Zr$_4$N$_5$ in C2/m; r2SCAN+rVV10, for the best-conducting or the mean polarisation; first plasmon energy E$_p$ (best-conducting or mean polarisation) 14.97 eV